According to DFT (PBEsol), rhombohedral CdOsCl6 (R-3, No. 148) has an average volume per atom of 22 Å^3/atom.
At the SevenNet-0 (machine-learned potential) level, tetragonal V3Cr5 (P4/mmm, No. 123) shows an average volume per atom of 12 Å^3/atom.